{"formula": "Sc4PdIn3", "sg": "P4/mmm", "xc": "HSE06", "theoretical band gap [eV]": 0.00}
{"formula": "TiV5", "sg": "Cmmm", "case": "(100) surface, 6.5 Å film", "xc": "HSE06", "work function [eV]": 5.00}